V2Ti (Fd-3m), point defect Ta_Ti, 1 in every 8 substituted; PET-OMAD-S (machine-learned potential); substitution energy E_sub: -0.4 eV
Pd2YLa (P4/mmm), point defect Ag_Pd, 1 in every 16 substituted; r2SCAN+rVV10; substitution energy E_sub: 1.1 eV
Nb3B2 (P4/mbm), point defect Ga_B, 1 in every 12 substituted; rev-vdW-DF2 (remark: doubtful: it includes the strain energy of another functional's geometry); substitution energy E_sub: 1.9 eV
Ba2BiTaO6 (R-3), Zn substituting for Bi, 1 in 4; DFT (r2SCAN) (remark: doubtful); substitution energy E_sub: 0.0 eV
A15 PdV3, point defect Si_V, 1 in every 24 substituted; BEEF-vdW (remark: doubtful: it includes the strain energy of another functional's geometry); substitution energy E_sub: -0.8 eV
NaKRbSb (P-3m1), point defect Bi_Sb, 1 in every 8 substituted; DFT-PBEsol; substitution energy E_sub: 0.1 eV
CsNaSe (P4/nmm), Hg substituting for Na, 1 in 8; MS-B86bl (remark: doubtful: it includes the strain energy of another functional's geometry); substitution energy E_sub: 1.9 eV
Ag3Fr3Sb2 (R-3m), point defect Hg_Ag, 1 in every 12 substituted; hybrid DFT (HSE06) (remark: doubtful); substitution energy E_sub: 0.7 eV
In3PtY4 (P4/mmm), point defect Ag_Pt, 1 in every 4 substituted; PET-MAD-S 1.6 (machine-learned potential); substitution energy E_sub: 1.9 eV
Ta3Sn (Pm-3n), Be substituting for Sn, 1 in 8; PET-OMAD-S (machine-learned potential); substitution energy E_sub: 1.0 eV
antifluorite Mg2Ge (Fm-3m), Li substituting for Mg, 1 in 32; r2SCAN+D3(BJ) (remark: doubtful: it includes the strain energy of another functional's geometry); substitution energy E_sub: 0.0 eV
Ge9Si (I-4), Sn substituting for Si, 1 in 4; DFT (r2SCAN); substitution energy E_sub: 0.3 eV